DFT results

[a hydrogen-like model (on r²SCAN's band mass)] cubic spinel Zn2GeO4 (space group Fd-3m), interstitial H (remark: a hydrogen-like estimate): DD-RSH-CAM donor level of Hi below the conduction band minimum = 0.03 eV, deepest defect level from the nearest band edge (DD-RSH-CAM) = 0.03 eV